DFT results

| crystal | symmetry | functional | energy relative to the P3221 structure [meV/atom] |
|---|---|---|---|
| SiO2 | P6222 | PBE+D3 | 35.08 |